Calculated properties

compound, symmetry, method, volume [Å³/atom]
In2Al3GaN6, Cm, GGA-PBE, 12.5